Computed values

| formula | symmetry | case | functional | result |
|---|---|---|---|---|
| vanadium tungsten silicide (V6WSi) | Pm-3 | substitutional Hf on the vanadium site, 1 in 24 | HSE | substitution energy E_sub 1.27 eV |
| intermetallic Cu3Au3In2 | Pmmm | - | GGA-PBEsol | mean atomic volume 15.8 Å³ per atom |
| AgZnPS2O2 | C2 | - | sX-LDA | theoretical bandgap 3.09 eV |
| cadmium aluminum indium oxide (Cd2AlIn3O8) | R-3m | - | GGA-PBEsol | formation energy -1.73 eV/atom |